First-principles data

With DFT-HSE06, we obtain for ScAlPAs (R3m) (-1% biaxial strain in the (11-20) plane) a calculated bandgap energy of 1.54 eV. Calculations on IrPdSi2 (Pmn21, #31) with PET-OMat-S (machine-learned potential) yield a formation enthalpy of -0.64 eV per atom. With PET-OMat-S (machine-learned potential), we obtain for LaCuSb (P63/mmc, #194) a bulk modulus of 72 GPa. Calculations on CuGaC4N4 (P-43m, #215) (+0.75% strain applied along the [111] axis) with HSE06+BSE yield a ground-state direct-exciton binding energy of 1.718 eV, an energy of the first bright exciton of 3.150 eV and a 589 nm refractive index with excitonic contributions included of 1.888. Calculations on D022 TaAl3 (biaxial ε∥ = +1%, (001) plane) with DFT-PBEsol (remark: without LO-TO splitting) yield a highest-frequency Γ mode without LO–TO splitting of 346 cm^-1. Calculations on La2YO3 (P-3m1, #164) (biaxial ε∥ = +1.2%, (0001) plane) with rSCAN yield a N(E) within ~0.2 eV of EF of 0.435 states/eV per atom, a strain energy per atom of 2.126 meV per atom and a mean biaxial stress (tension positive) of 2.030 GPa. With DFT-r2SCAN, we obtain for CuHg2GaTe3S (Cm, #8) (biaxial ε∥ = +1.2%, (001) plane) a lowest optical phonon frequency at Γ (imaginary shown as negative) of 32.03 cm^-1. Calculations on MoN2 (P-6m2, #187) (biaxial ε∥ = -2%, (0001) plane) with DFT-PBEsol yield a calculated lowest direct bandgap of 1.224 eV. With DFT-HSE06, we obtain for HfZr2Co3Zn3In3 (Imm2, #44) a calculated bandgap energy of 0.17 eV. Calculations on Hg6STe5 (C222, #21) with DFT (LDA) yield an average volume per atom of 32.2 A^3/atom. Calculations on V4Ni (C2/m) with DFT-PBEsol yield a N(E) within ~0.2 eV of EF of 1.105 states/eV per atom, a G_VRH of 70.11 GPa, a VRH Young's modulus of 188.8 GPa, a Poisson's ratio (Voigt–Reuss–Hill average) of 0.346, a vL (polycrystal) of 6.486 km/s and a transverse wave speed cT in a polycrystalline solid of 3.147 km/s. Calculations on Be2CdSe3 (Cc) with DFT-r2SCAN yield an average volume per atom of 20.5 A^3/atom. Calculations on Cs2WO2F4 (C2/m) with DFT-PBEsol yield a formation enthalpy of -2.59 eV per atom. With DFT-PBEsol, we obtain for ordered Cd0.6Zn0.4Te (I-4m2, #119) (remark: doubtful) an εs of 11.9. With DFT-r2SCAN, we obtain for VTaC (R3m) a formation enthalpy of -0.51 eV per atom. Calculations on CaCdOSe (P63mc, #186) with DFT-r2SCAN yield a formation enthalpy of -1.84 eV per atom. Calculations on Y2Rh2PbSi (Imma, #74) with DFT (LDA) yield an average volume per atom of 20.0 A^3/atom. Calculations on Ti3MoIr2 (Cmmm) with DFT-r2SCAN yield a maximum first-shell bond length around titanium of 2.705 Å. With DFT-PBEsol, we obtain for Ba2HfMnO6 (Fm-3m, #225) (remark: not the ground state) a formation enthalpy of -2.88 eV per atom. With DFT-r2SCAN, we obtain for CaSc2Pd3 (P4/mmm, #123) (lattice fixed to that of CaSc2Ni3) a lowest optical phonon frequency at Γ (imaginary shown as negative) of 80.27 cm^-1. With HSE03, we obtain for hexagonal MnCoGe (+3% strain applied along the [11-20] axis) a calculated bandgap energy of 0.00 eV. With WC, we obtain for PtCd (P4/nmm, #129) (remark: doubtful) a mean carrier speed at the Fermi energy of 6.686 10⁵ m/s. Calculations on HfTaC2 (P4/mmm) with DFT-r2SCAN (remark: doubtful: it includes the strain energy of another functional's geometry) yield a formation enthalpy of -0.97 eV per atom. With DFT-PBEsol, we obtain for Lu4SiGe3S4 (I-42m, #121) a bulk modulus of 94 GPa.